First-principles data

crystal; symmetry; system; experimental value; functional; remark; result
Sc2Cu2Ga; P4/mbm; -; -; PET-MAD-S 1.6 (machine-learned potential); -; "second-order elastic constant C44 43.20 GPa; VRH Poisson's ratio 0.330; longitudinal sound velocity v_l (polycrystalline) 4.715 km s⁻¹; polycrystalline shear wave velocity 2.377 km s⁻¹; Debye temperature from elastic constants 309.7 K"
In3PAs2; #119; -; -; GFN1-xTB (tight binding); -; "second-order elastic constant C44 21.38 GPa; VRH Poisson's ratio 0.367; calculated Vickers hardness (empirical relation) 2.527 GPa; longitudinal sound velocity v_l (polycrystalline) 3.883 km s⁻¹; polycrystalline shear wave velocity 1.780 km s⁻¹; Debye temperature from elastic constants 197.8 K"
Ta2Ni2Au; #127; -; -; EAM (force field); -; "second-order elastic constant C44 97.61 GPa; VRH Poisson's ratio 0.355; longitudinal sound velocity v_l (polycrystalline) 4.537 km s⁻¹; polycrystalline shear wave velocity 2.149 km s⁻¹; Debye temperature from elastic constants 292.1 K"
Sc3Ag2In; #123; -; -; PET-OMat-S (machine-learned potential); -; "second-order elastic constant C44 49.23 GPa; VRH Poisson's ratio 0.320; longitudinal sound velocity v_l (polycrystalline) 4.318 km s⁻¹; polycrystalline shear wave velocity 2.223 km s⁻¹; Debye temperature from elastic constants 268.0 K"
TiAg2Al; #225; -; -; GGA-PBEsol; -; "second-order elastic constant C44 81.85 GPa; VRH Poisson's ratio 0.385"
Zr5NbSi4; #83; -; -; PET-OMAD-S (machine-learned potential); -; "second-order elastic constant C44 90.48 GPa; VRH Poisson's ratio 0.252; longitudinal sound velocity v_l (polycrystalline) 6.112 km s⁻¹; polycrystalline shear wave velocity 3.517 km s⁻¹; Debye temperature from elastic constants 445.6 K"
Ni9Cd3CN2; #164; -; -; SevenNet-0 (machine-learned potential); -; "second-order elastic constant C44 54.74 GPa; VRH Poisson's ratio 0.388; longitudinal sound velocity v_l (polycrystalline) 5.377 km s⁻¹; polycrystalline shear wave velocity 2.303 km s⁻¹; Debye temperature from elastic constants 344.5 K"
Mg6SSeTe4; #156; -; -; MACE-MPA-0 (machine-learned potential); -; "second-order elastic constant C44 11.47 GPa; VRH Poisson's ratio 0.350; longitudinal sound velocity v_l (polycrystalline) 4.191 km s⁻¹; polycrystalline shear wave velocity 2.013 km s⁻¹; Debye temperature from elastic constants 213.9 K"
Mg3In2O6; R3m; -; -; SevenNet-l3i5 (machine-learned potential); -; "second-order elastic constant C44 48.21 GPa; VRH Poisson's ratio 0.325; longitudinal sound velocity v_l (polycrystalline) 6.217 km s⁻¹; polycrystalline shear wave velocity 3.167 km s⁻¹; Debye temperature from elastic constants 447.2 K"
Au2In2SnSb; #160; -; -; MACE-MPA-0 (machine-learned potential); -; "second-order elastic constant C44 14.95 GPa; VRH Poisson's ratio 0.410; longitudinal sound velocity v_l (polycrystalline) 2.843 km s⁻¹; polycrystalline shear wave velocity 1.112 km s⁻¹; Debye temperature from elastic constants 126.7 K"
MgY; #221; at the lattice parameters of MgLa; unstrained MgY (Pm-3m): C44 = 39 GPa; HSE12+SOC; -; "second-order elastic constant C44 36.91 GPa; longitudinal sound velocity v_l (polycrystalline) 4.385 km s⁻¹; polycrystalline shear wave velocity 2.776 km s⁻¹; Debye temperature from elastic constants 286.6 K"
Ta2MoMn; #225; -; -; GGA-PBEsol; -; "second-order elastic constant C44 87.15 GPa; VRH Poisson's ratio 0.311; longitudinal sound velocity v_l (polycrystalline) 5.280 km s⁻¹; polycrystalline shear wave velocity 2.765 km s⁻¹; Debye temperature from elastic constants 372.1 K"
LaAsO3; #160; -; -; MACE-MPA-0 (machine-learned potential); -; "second-order elastic constant C44 5.75 GPa; VRH Poisson's ratio 0.413; longitudinal sound velocity v_l (polycrystalline) 3.796 km s⁻¹; polycrystalline shear wave velocity 1.464 km s⁻¹; Debye temperature from elastic constants 178.9 K"
Hf5RhNi4; #123; -; -; MACE-MPA-0 (machine-learned potential); -; "second-order elastic constant C44 42.08 GPa; VRH Poisson's ratio 0.372; longitudinal sound velocity v_l (polycrystalline) 3.982 km s⁻¹; polycrystalline shear wave velocity 1.795 km s⁻¹; Debye temperature from elastic constants 237.0 K"
Li3MgCr2Pd18; #107; -; -; SevenNet-0 (machine-learned potential); not the ground state; "second-order elastic constant C44 55.15 GPa; VRH Poisson's ratio 0.370; longitudinal sound velocity v_l (polycrystalline) 4.391 km s⁻¹; polycrystalline shear wave velocity 1.993 km s⁻¹; Debye temperature from elastic constants 271.6 K"
Zr8NiRuGa2; #89; -; -; r²SCAN; -; "second-order elastic constant C44 15.47 GPa; VRH Poisson's ratio 0.409; longitudinal sound velocity v_l (polycrystalline) 4.490 km s⁻¹; polycrystalline shear wave velocity 1.758 km s⁻¹; Debye temperature from elastic constants 219.1 K"
Hg2Cd5S7; I-4m2; -; -; Stillinger-Weber (force field); -; "second-order elastic constant C44 40.38 GPa; VRH Poisson's ratio 0.261; longitudinal sound velocity v_l (polycrystalline) 4.432 km s⁻¹; polycrystalline shear wave velocity 2.522 km s⁻¹; Debye temperature from elastic constants 285.8 K"
TaCoPt2Al4; #123; -; -; MACE-MPA-0 (machine-learned potential); -; "second-order elastic constant C44 76.80 GPa; VRH Poisson's ratio 0.355; longitudinal sound velocity v_l (polycrystalline) 4.997 km s⁻¹; polycrystalline shear wave velocity 2.370 km s⁻¹; Debye temperature from elastic constants 325.6 K"
Ti4AuTl3; #123; -; -; SevenNet-l3i5 (machine-learned potential); doubtful: it relaxed to a cell whose proportions differ from the given one's by over 8%; "second-order elastic constant C44 21.21 GPa; VRH Poisson's ratio 0.417; longitudinal sound velocity v_l (polycrystalline) 3.333 km s⁻¹; polycrystalline shear wave velocity 1.256 km s⁻¹; Debye temperature from elastic constants 157.3 K"
TiMn2Ga5; #139; -; -; PET-OMat-S (machine-learned potential); -; "second-order elastic constant C44 61.71 GPa; VRH Poisson's ratio 0.267; longitudinal sound velocity v_l (polycrystalline) 5.088 km s⁻¹; polycrystalline shear wave velocity 2.868 km s⁻¹; Debye temperature from elastic constants 388.2 K"
SiAl2C; #166; -; -; MACE-MPA-0 (machine-learned potential); -; "second-order elastic constant C44 7.87 GPa; VRH Poisson's ratio 0.361"
InGa3Sb2As2; R3m; at 8 GPa; -; GGA-PBEsol; -; "second-order elastic constant C44 26.04 GPa; VRH Poisson's ratio 0.349; longitudinal sound velocity v_l (polycrystalline) 4.614 km s⁻¹; polycrystalline shear wave velocity 2.221 km s⁻¹; Debye temperature from elastic constants 257.0 K"
Ta4Pt5; #139; -; -; PET-OMat-S (machine-learned potential); -; "second-order elastic constant C44 113.6 GPa; VRH Poisson's ratio 0.353; longitudinal sound velocity v_l (polycrystalline) 4.166 km s⁻¹; polycrystalline shear wave velocity 1.984 km s⁻¹; Debye temperature from elastic constants 260.7 K"
Zr3Co2Ga3; #189; -; -; PET-OMat-S (machine-learned potential); -; "second-order elastic constant C44 81.34 GPa; VRH Poisson's ratio 0.284; longitudinal sound velocity v_l (polycrystalline) 5.238 km s⁻¹; polycrystalline shear wave velocity 2.875 km s⁻¹; Debye temperature from elastic constants 371.7 K"
CdAlSbSe; #160; -; -; PET-OMat-S (machine-learned potential); -; "second-order elastic constant C44 18.45 GPa; VRH Poisson's ratio 0.301; longitudinal sound velocity v_l (polycrystalline) 3.934 km s⁻¹; polycrystalline shear wave velocity 2.098 km s⁻¹; Debye temperature from elastic constants 224.8 K"
MnWB; #127; -; -; r²SCAN; doubtful; "second-order elastic constant C44 152.7 GPa; highest spin magnetic moment among all atomic sites 2.137 μ_B; VRH Poisson's ratio 0.237; longitudinal sound velocity v_l (polycrystalline) 6.010 km s⁻¹; polycrystalline shear wave velocity 3.529 km s⁻¹; Debye temperature from elastic constants 526.1 K"
In3AlSb2As2; #156; -; -; r²SCAN; -; "second-order elastic constant C44 21.60 GPa; VRH Poisson's ratio 0.285; calculated Vickers hardness (empirical relation) 3.954 GPa; longitudinal sound velocity v_l (polycrystalline) 4.082 km s⁻¹; polycrystalline shear wave velocity 2.237 km s⁻¹; Debye temperature from elastic constants 238.1 K"
LiCa2AgP2; P-6m2; -; -; SevenNet-0 (machine-learned potential); -; "second-order elastic constant C44 23.42 GPa; VRH Poisson's ratio 0.319; longitudinal sound velocity v_l (polycrystalline) 5.126 km s⁻¹; polycrystalline shear wave velocity 2.643 km s⁻¹; Debye temperature from elastic constants 323.0 K"
TaRuPd4; #216; -; -; GGA-PBEsol; -; "second-order elastic constant C44 89.13 GPa; highest spin magnetic moment among all atomic sites 0.712 μ_B; VRH Poisson's ratio 0.331; longitudinal sound velocity v_l (polycrystalline) 5.181 km s⁻¹; polycrystalline shear wave velocity 2.607 km s⁻¹; Debye temperature from elastic constants 351.6 K"
Hf4MnPd3; #123; at the lattice parameters of Ti4MnPd3; -; GGA-PBEsol; -; second-order elastic constant C44 107.4 GPa
V2CrFe; #225; -; -; r²SCAN; doubtful: a missing or small moment may come from starting with too little spin, or none; second-order elastic constant C44 87.03 GPa
TiZr3S6Se2; #166; -; -; GGA-PBEsol; -; "second-order elastic constant C44 27.55 GPa; VRH Poisson's ratio 0.240; longitudinal sound velocity v_l (polycrystalline) 4.368 km s⁻¹; polycrystalline shear wave velocity 2.554 km s⁻¹; Debye temperature from elastic constants 299.7 K"